Simulation summary

## Ni9V2O12 (No. 12), start: r²SCAN
DFT (r²SCAN) results
band gap of the r2SCAN run from which G0W0 starts: 0.94 eV

## NiTeO3 (Pnma), start: r²SCAN
DFT (r²SCAN) results
band gap of the r2SCAN run from which G0W0 starts: 2.17 eV

## NiAlO(AsO4) (No. 15), start: r²SCAN
DFT (r²SCAN) results
band gap of the r2SCAN run from which G0W0 starts: 2.68 eV

## betaII-Li2CoSiO4, start: r²SCAN
DFT (r²SCAN) results
band gap of the r2SCAN run from which G0W0 starts: 2.18 eV

## Ni2GeO4 (Fd-3m), start: r²SCAN
DFT (r²SCAN) results
band gap of the r2SCAN run from which G0W0 starts: 2.39 eV